DFT results

At the TPSS level, Cs₂LiMnCl₆ (Fm3̄m) shows a density of states within about 0.2 eV of the Fermi level of 0.353 states/eV per atom, a spin polarisation near the Fermi level of 100 % and a largest spin moment on one atom of 3.734 μB.